Computed values

DFT-r2SCAN gives CdPd2Sc [Fm-3m, cubic] a modulus of elasticity in shear of 25.4 GPa and an E of 71.4 GPa. DFT-r2SCAN gives SnRu2Sc3Rb [I4/mmm, tetragonal] a modulus of elasticity in shear of 22 GPa and an E of 55 GPa. DFT-r2SCAN predicts that dibarium titanate (Ba2TiO4) [I4/mmm, tetragonal] has a modulus of elasticity in shear of 58 GPa and an E of 148 GPa. DFT-r2SCAN gives AlCaGeN3 [P21, monoclinic] a modulus of elasticity in shear of 85 GPa and an E of 217 GPa. DFT-PBEsol gives GaRh6Mg4P6 [Im-3m, cubic] a modulus of elasticity in shear of 54 GPa and an E of 142 GPa. r²SCAN+rVV10 gives Na4TeO5 [P-1, triclinic] a modulus of elasticity in shear of 48 GPa and an E of 118 GPa. DFT-r2SCAN gives Si41C39 [Cm, monoclinic] a modulus of elasticity in shear of 193 GPa and an E of 449 GPa. r²SCAN+U gives CsMoS2O8 [P-3, trigonal] a modulus of elasticity in shear of 19 GPa and an E of 46 GPa. DFT-r2SCAN predicts that orthorhombic perovskite barium cerium oxide [Pnma, orthorhombic] has a modulus of elasticity in shear of 51 GPa and an E of 134 GPa. DFT-r2SCAN predicts that Ti5C4As [P63/mmc, hexagonal] has a modulus of elasticity in shear of 127 GPa and an E of 320 GPa. DFT-r2SCAN gives Sr2Zr3N5 [P63/mmc] a modulus of elasticity in shear of 104 GPa and an E of 260 GPa. DFT-r2SCAN gives Ir5Ni2Co [P-4m2, tetragonal] a modulus of elasticity in shear of 159 GPa and an E of 405 GPa.